When a surface Ga atom (bonded to 5 O, and to Cl of the adsorbate; 1.7 Å below the adsorbate-free surface's top heavy atom) beside reacted HCl (split into Cl (on Ga) and H (on O)) on hydroxylated β-Ga2O3(010), with 5.8 terminal OH and 5.8 bridging OH per nm² (coverage 0.73 per nm²) is calculated with r2SCAN+rVV10 (remark: other products may be lower), the minimum Ga–O bond length is 1.91 angstrom, the max. Ga-O bond distance is 2.12 angstrom and the surface–adsorbate Ga–Cl bond length is 2.45 angstrom.